DFT results

Task: estimate the r2SCAN+rVV10 with HSE06 band edges + a hydrogenic model with r2SCAN's band mass result for tellurium-site chlorine in BiSbTe3 (P2/m) (ordered-alloy host, Wyckoff position 1e, coordinated by 2 Sb and 4 Bi (mean bond length 3.23 Å)) (remark: an unsure finite-size correction; spin-orbit coupling matters here, and is left out; this method missed its lab check).
Answer: transition level above valence band (+1/0) 0.60 eV and transition level below conduction band (+1/0) 0.00 eV